Crystal & Space group & Method & Result \\
\hline
VMoP & Pnma & r²SCAN & electric field gradient (EFG) V$_{zz}$ at vanadium nuclei -1.58 ×10²¹ V/m²; vanadium electric field gradient (EFG) asymmetry parameter 0.05; V quadrupolar coupling constant C$_Q$ (absolute value) 1.99 MHz; highest-frequency V NQR line 0.426 MHz; electric field gradient (EFG) V$_{zz}$ at molybdenum nuclei -4.04 ×10²¹ V/m²; molybdenum electric field gradient (EFG) asymmetry parameter 0.01 \\
magnesium titanium nitride MgTiN$_2$ & Pnma & r²SCAN & energy spacing of the two uppermost valence bands 0.89 eV \\
NdRu2B2 & Fddd & r²SCAN & incompressibility 185 GPa \\
calcium palladium phosphide CaPd$_3$P & Aea2 & r²SCAN & Ca 3d partial density of states at the Fermi level per eV per Ca atom 0.15; Pd 4d partial density of states at the Fermi level per eV per Pd atom 0.20; P 3p partial density of states at the Fermi level per eV per P atom 0.34 \\